First-principles data

Within PBE+D3(BJ), a free-standing 2D crystal of rhombohedral SbScSe2Te in R3m (1-layer) is found to have an electron effective mass of 0.12 m_e.
Within vdW-DF-C09, triclinic ordered Sr0.5Ca1.5ZnWO6 in P1 (remark: doubtful) is found to have an electron effective mass of 1.94 m_e.
GaScAl2O6 in R3 was studied in DFT (PBEsol), where its electron effective mass equals 0.43 m_e.
trigonal S3Sb2 in P-3m1 was studied in rev-vdW-DF2, where its electron effective mass equals 0.20 m_e.